HSE06 gives the (10-10) face of F6PdTl2 (space group P-3m1) (t_film = 10.2 Å) a mean distance to the nearest neighbour of 2.114 Å, a distance between the film's outermost nuclei of 8.476 Å and a shortest distance between two atoms of 1.885 Å.

r2SCAN predicts that the (110) face of MoNbTaW (space group F-43m) (t_film = 9.1 Å) has a mean distance to the nearest neighbour of 2.736 Å, a distance between the film's outermost nuclei of 6.756 Å and a shortest distance between two atoms of 2.733 Å.

HSE06 gives the (010) face of Hg3SeTe4Zn2 (space group Imm2) (t_film = 8.9 Å) a mean distance to the nearest neighbour of 2.647 Å, a distance between the film's outermost nuclei of 7.559 Å and a shortest distance between two atoms of 2.503 Å.

PBEsol gives the (110) face of CoPTe (space group P21/c) (t_film = 12.2 Å) a mean distance to the nearest neighbour of 2.269 Å, a distance between the film's outermost nuclei of 11.81 Å and a shortest distance between two atoms of 2.051 Å.

PBEsol predicts that the (110) face of Au2Ni (space group I4/mmm) (t_film = 10.0 Å) has a mean distance to the nearest neighbour of 2.584 Å, a distance between the film's outermost nuclei of 8.103 Å and a shortest distance between two atoms of 2.539 Å.

r2SCAN predicts that the (110) face of Ru5YZr4 (space group P4/mmm) (t_film = 4.6 Å) has a mean distance to the nearest neighbour of 2.626 Å, a distance between the film's outermost nuclei of 2.575 Å and a shortest distance between two atoms of 2.555 Å.

r2SCAN predicts that the (010) face of CP2Sc4 (space group Pbam) (t_film = 5.2 Å) has a mean distance to the nearest neighbour of 2.373 Å, a distance between the film's outermost nuclei of 4.004 Å and a shortest distance between two atoms of 2.269 Å.

r2SCAN gives the (110) face of CrNb3 (space group Fm-3m) (t_film = 9.0 Å) a mean distance to the nearest neighbour of 2.618 Å, a distance between the film's outermost nuclei of 6.849 Å and a shortest distance between two atoms of 2.521 Å.